Calculated properties

GaAlN2 in R3m was studied in PET-MAD-S 1.6 (machine-learned potential), where its bulk modulus K equals 196 GPa.
HfTi2V3N6 in C2/m (under uniaxial strain of +2% in the [001] direction) was studied in DFT (PBEsol), where its N(E) within ~0.4 eV of EF equals 0.549 states/eV per atom, its energy relative to the unstrained structure equals 5.413 meV/atom and its σ_uniaxial (tensile > 0) equals 8.771 GPa.
Ti2V4TaNbSi8 in Amm2 was studied in DFT (PBEsol), where its longest Ta–X distance (X = first-shell neighbor) equals 2.997 Å.
zinc-blende gallium arsenide was studied in DFT-LDA, where its harmonic mean of the directional hole effective masses equals 0.068 m_0. Experiment gives it a hole mass of 0.5 m_e (zinc blende).
Within DFT (PBE), Ce4AuPdCu2 in Pmmm (at p = 3 GPa) is found to have a unit cell dimension a of 4.155 Å, a length of lattice vector b of 6.316 Å, a unit-cell edge length c of 6.293 Å, a density ρ of 9.964 g cm⁻³, an average distance from each atom to its closest neighbor of 2.934 Å and a shortest bond length from Pd to its first coordination sphere of 3.085 Å.
Within DFT (PBEsol), PtIr3Sn4 in R3 is found to have a volume of 17.8 Å³ per atom.
Cs2TlGaF6 in Fm-3m was studied in PET-OMAD-S (machine-learned potential), where its polycrystalline P-wave velocity equals 3.302 km s⁻¹, its polycrystalline transverse sound velocity equals 1.647 km s⁻¹ and its Debye temperature ΘD from the average sound velocity equals 206.2 K.
cubic magnesium stannide was studied in r2SCAN meta-GGA, where its m.p. equals 1139 K, its νH equals 0.189, its polycrystalline P-wave velocity equals 5.147 km s⁻¹, its polycrystalline transverse sound velocity equals 3.187 km s⁻¹ and its Debye temperature ΘD from the average sound velocity equals 354.9 K. When it is measured, the melting point is 783 °C (complex cubic) and the Debye temperature is 240 K (300 K).